Crystal & Case & Method & Remark & Adsorption energy (negative values indicate binding) [eV] & Change in E$_{ads}$ with respect to the pristine surface (positive = less strongly bound) [eV] \\
\hline
N$_2$ on Ru(0001) with 5.9 preadsorbed CH$_3$ per nm² & lateral cell area: 1.02 nm² & r2SCAN+rVV10//rev-vdW-DF2 & the same calculation in rev-vdW-DF2 missed its lab check on clean surfaces & -0.99 & -0.15 \\